r2SCAN+U predicts that the (001) surface plane of HfV2O6 (No. 12) (terminated by O over V) has an empty surface states below conduction bottom of 0.24 eV and a tensile surface stress averaged over directions of 2.0 N/m. DFT (r2SCAN) predicts that an isolated Zr solute atom in Sr2Cu2O5 (No. 55) (remark: it replaces Sr; with a chemical potential of -5.33 eV for the replaced atom) has a heat of solution from its element of -9.92 eV. DFT (r2SCAN) predicts that the (100) surface plane of Y2VO4(PO4) (No. 119) (terminated by O over O and Y2VO4P) has a computed gap at face of 3.04 eV. r2SCAN with HSE06 band edges predicts that Zn on S's site in MgZn3S4 (I-42m) has a zero phonon line (hole capture at charge +1) of 1.89 eV, a relaxation energy (hole capture at charge +1) of 0.77 eV, a mean phonon energy (hole capture at charge +1) of 22 meV, a lower bound on the Huang Rhys factor (hole capture at charge +1) of 35.5, a classical barrier to nonradiative capture (hole capture at charge +1) of 0.41 eV and an emission peak if radiative (hole capture at charge +1) of 1.12 eV. DFT (r2SCAN) predicts that the (001) surface plane of InRhO3 perovskite (terminated by 2 O over O) has a surface energy of 1.6 J/m². r2SCAN with HSE06 band edges gives a vacancy on the O sublattice (V(O)) in lanthanum carbonate fluoride (No. 189) (site 3g at 0.42 0 0.5) (remark: The perfect crystal gains by a distortion that a defect or a carrier set off in another calculation, so it is probably unstable at 0 K, and these numbers are for the undistorted form) a zero phonon line (electron capture at charge +1) of 4.07 eV, a relaxation energy (electron capture at charge +1) of 1.83 eV, a mean phonon energy (electron capture at charge +1) of 96 meV, a classical barrier to nonradiative capture (electron capture at charge +1) of 0.68 eV, an emission peak if radiative (electron capture at charge +1) of 2.24 eV and an emission width at 300 K (electron capture at charge +1) of 1.01 eV. hybrid DFT (HSE06) predicts that Mg on Cu's site in CuNiSbS3 (P212121) has a transition level above valence band (+1/0) of 1.06 eV and a transition level below conduction band (+1/0) of 0.37 eV. hybrid DFT (HSE06) gives a defect pair of Ca substituting for Ga and Li substituting for Ga (Ca(Ga)–Li(Ga)) in gallium(III) nitride a metastable transition level above valence band (-1/-2) of 1.01 eV and a metastable transition level below conduction band (-1/-2) of 2.19 eV. r2SCAN+rVV10 predicts that the (100) surface plane of Hg2Cd3SeS4 (No. 119) (terminated by Hg2Cd3SeS4 over Hg2Cd3SeS4) has a tensile surface stress averaged over directions of 0.2 N/m. r2SCAN+rVV10 with HSE06 band edges gives Zr on Ho's site in CsHoCdTe3 (Cmcm) (remark: 4f levels left out) a transition level above valence band (+1/0) of 1.15 eV, a transition level below conduction band (+1/0) of 1.04 eV, a transition level above valence band (0/-1) of 1.91 eV and a transition level below conduction band (0/-1) of 0.28 eV. r2SCAN+rVV10 gives the (100) surface plane of SmSbTe (No. 129) (terminated by half a plane of SmSbTe over SmSbTe) a work function of 4.3 eV. DFT (r2SCAN) gives the (100) surface plane of ScV2Al20 (No. 227) (terminated by Sc (out of ScAl4) over 4 Al) a work function of 4.0 eV. r2SCAN with HSE06 band edges gives a vacancy on the Hf sublattice (V(Hf)) in LaCuHf2N4 (No. 63) a unpaired electrons (charge -2) of 0.00, a unpaired electrons (charge -3) of 1 and a unpaired electrons (charge -4) of 0.00. r2SCAN+rVV10 predicts that the (311) surface plane of rock-salt germanium monotelluride (terminated by half a plane of Te over Ge) has an outer atoms move out from slab middle (Te) of 0.00 Å. r2SCAN with HSE06 band edges gives Ga substituting for Ge (Ga(Ge)) in KTP-type potassium germanyl phosphate (site 4a at 0.13 0.5 0.56) a zero phonon line (electron capture at charge 0) of 4.14 eV, a relaxation energy (electron capture at charge 0) of 1.07 eV, a mean phonon energy (electron capture at charge 0) of 74 meV, a lower bound on the Huang Rhys factor (electron capture at charge 0) of 14.4, a classical barrier to nonradiative capture (electron capture at charge 0) of 2.20 eV and an emission peak if radiative (electron capture at charge 0) of 3.07 eV. r2SCAN with HSE06 band edges predicts that Sc substituting for Mg (Sc(Mg)) in La3MgAlS7 (No. 173) (in the growth that favours it most) has a formation energy with Fermi level in mid gap of -0.54 eV. r2SCAN+rVV10 with HSE06 band edges gives Sb substituting for Sn (Sb(Sn)) in BaZnSnS4 (No. 43) (site 16b at 0.11 0.38 0.75) a zero phonon line (hole capture at charge 0) of 1.82 eV, a relaxation energy (hole capture at charge 0) of 0.70 eV, a mean phonon energy (hole capture at charge 0) of 29 meV, a lower bound on the Huang Rhys factor (hole capture at charge 0) of 24.2, a classical barrier to nonradiative capture (hole capture at charge 0) of 0.45 eV and an emission peak if radiative (hole capture at charge 0) of 1.12 eV. DFT (r2SCAN) gives the (101) surface plane of KNaEuNbO5 (No. 129) (terminated by half a plane of Na over 2 O, from the bulk band edges) an ionization potential of 4.3 eV. hybrid DFT (HSE06) gives an interstitial H atom (H(i)) in La2YRhO6 (No. 14) a transition level above valence band (+1/0) of 2.21 eV, a transition level below conduction band (+1/0) of 1.42 eV, a transition level above valence band (0/-1) of 2.39 eV and a transition level below conduction band (0/-1) of 1.24 eV. r2SCAN+U predicts that a neutral P vacancy in CrP2O7 (P21) (site 2a at 0.39 0.32 0.0, P-rich) has a defect formation energy of 9.9 eV. hybrid DFT (HSE06) predicts that a vacancy on the Se sublattice (V(Se)) in ordered Sb2Se0.75S2.25 (No. 2) (site 2i at 0.27 0.3 0.29) (remark: further charges may be stable) has a transition level above valence band (+2/0) of 1.06 eV and a transition level below conduction band (+2/0) of 0.62 eV. r2SCAN+rVV10 predicts that the (100) surface plane of Cs3SbO3 (No. 198) (terminated by 2 Cs over O) has an outer atoms move out from slab middle (Cs) of -0.01 Å. r2SCAN with HSE06 band edges predicts that F on O's site in MgNb2O6 (Pbcn) (site 8d at 0.08 0.12 0.59) has a unpaired electrons (charge +1) of 0.00, a unpaired electrons (charge 0) of 1 and a unpaired electrons (charge -1) of 0.00. r2SCAN with HSE06 band edges gives AcSF (P4/nmm) a n type limit below conduction band of -1.27 eV. hybrid DFT (HSE06) predicts that a Ga self-interstitial (Ga(i)) in gallium(III) antimonide has a transition level above valence band (+1/0) of 0.87 eV and a transition level below conduction band (+1/0) of 0.00 eV. r2SCAN with HSE06 band edges gives a vacancy on the Be sublattice (V(Be)) in wurtzite beryllium selenide (in the growth that favours it most) (remark: further charges may be stable) a formation energy with Fermi level in mid gap of -0.03 eV. r2SCAN with HSE06 band edges gives a Sc self-interstitial (Sc(i)) in YSc3Se6 (No. 11) (in the growth that favours it most) (remark: further charges may be stable) a formation energy with Fermi level at valence band top (charge +3) of -2.75 eV and a formation energy with Fermi level at valence band top (charge +2) of -1.91 eV. hybrid DFT (HSE06) gives interstitial Ta in monoclinic ZrO2 (P21/c) (remark: further charges may be stable) a zero phonon line (electron capture at charge +5) of 3.02 eV, a relaxation energy (electron capture at charge +5) of 1.01 eV, a mean phonon energy (electron capture at charge +5) of 73 meV, a lower bound on the Huang Rhys factor (electron capture at charge +5) of 13.8, a classical barrier to nonradiative capture (electron capture at charge +5) of 1.00 eV and an emission peak if radiative (electron capture at charge +5) of 2.01 eV. hybrid DFT (HSE06) predicts that interstitial S (S(i)) diffusion in rutile germanium oxide (q=+2) has a migration barrier (along [1 1 0]) of 2.36 eV. r2SCAN with HSE06 band edges predicts that a Pd self-interstitial (Pd(i)) in MgPd2PtO6 (No. 65) (in equilibrium with the phases into which the crystal would decompose) (remark: further charges may be stable) has a formation energy with Fermi level at valence band top (charge +1) of 4.48 eV. DFT (r2SCAN) predicts that the (10-1) surface plane of LaAsO3 (No. 11) (terminated by As over 2 O, from the bulk band edges) has an ionization potential of 5.8 eV. r2SCAN with HSE06 band edges predicts that S substituting for P (S(P)) in ZnSnP14 (No. 62) (site 8d at 0.14 0.05 0.12) has a transition level above valence band (+1/0) of 1.35 eV, a transition level below conduction band (+1/0) of 0.54 eV, a transition level above valence band (0/-1) of 1.48 eV and a transition level below conduction band (0/-1) of 0.41 eV.